With HSE12s, we obtain for CdSc$_{2}$CSn (P4/mmm) a calculated band gap of 0.0 eV.
With PBEsol, we obtain for Ga8P7As (Fmm2) a formation energy of -0.4 eV/atom.
With HSE06, we obtain for Pt$_{2}$Ni$_{2}$GeSi (P4mm) a bulk modulus of 219 GPa.
With r2SCAN, we obtain for B$_{6}$As$_{5}$Sb (Pm) ((100)-plane biaxial strain: -3%) an electron effective mass of 0.31 m_e.
With HSE06, we obtain for ZrNbGa$_{4}$ (P6/mmm) a density of states within about 0.2 eV of the Fermi level of 0.780 states/eV per atom.
Calculations on Fr$_{3}$RbCu$_{4}$ (Pmmm) with r2SCAN+SOC yield a volume of 40 Å³/atom.
Calculations on Cu$_{3}$AsTe$_{4}$ (I-42m) (+1.5% [110]/[001] shear strain) with PET-OMat-S (machine-learned potential) yield an energy relative to the unstrained cell of 0.397 meV/atom and a shear stress of 0.312 GPa.
Calculations on AlIn (Pmmn) with HSE06 (remark: doubtful: it includes the strain energy of another functional's geometry) yield an energy relative to the Pmma order of -19.83 meV/atom.